Simulation summary

the first transition state in the aqueous oxidation of the Si-Si bond of Si(OH)3-Si(SiH3)2GeH3 (a cluster model of SiGe) by H2O2, 3 further explicit waters, etchant at 1 mol/L, multistep oxidation; at this point: Si-O forms and H transfer
functional: B3LYP-D4/C-PCM
Si-Si distance (bond to the leaving group): 2.364 Å
magnitude of the imaginary frequency: 457 cm-1
Si-O distance (forming bond): 2.016 Å
angle between the forming bond and the bond to the leaving group: 84 degrees

the transition state in the aqueous cleavage of the Si-Si bond of SiH(SiH3)2-SiH3 (a cluster model of silicon) by HF, no further explicit waters, etchant at 1 mol/L, direct path with no adduct; at this point: Si-F forms, Si-Si breaks and H transfer
functional: B3LYP-D4/C-PCM
Si-Si distance (bond to the leaving group): 2.632 Å
magnitude of the imaginary frequency: 924 cm-1
Si-F distance (forming bond): 2.499 Å
angle between the forming bond and the bond to the leaving group: 73 degrees

second intermediate in the aqueous cleavage of the Si-Si bond of SiH(OSiH3)2-SiH3 (a cluster model of silicon's native oxide) by OH⁻ with N(CH3)4⁺, 3 further explicit waters, etchant at 1 mol/L, its parts already together, associative path; at this point: with the bond broken and a new group on the center
functional: B3LYP-D4/C-PCM
Si-Si distance (bond to the leaving group): 4.663 Å

the third transition state in the aqueous cleavage of the Si-Si bond of SiH(OH)-SiH2 in the ring SiH(OH)(SiH2)5 (a cluster model of amorphous silicon) by OH⁻, 3 further explicit waters, etchant at 1 mol/L, associative path; at this point: H transfer
functional: B3LYP-D4/C-PCM
Si-Si distance (bond to the leaving group): 4.140 Å
magnitude of the imaginary frequency: 1127 cm-1